Simulation summary

Compound & Space group & System & Method & Absorption coefficient at 168 nm on HSE06's bands [per μm] & Electronic permittivity by independent particles on HSE06's bands & Abbe number on HSE06's bands \\
\hline
GaVO4 & #63 & wavelength: 168 & HSE06 with independent particles & 79.72 & 4.04 & 29.8 \\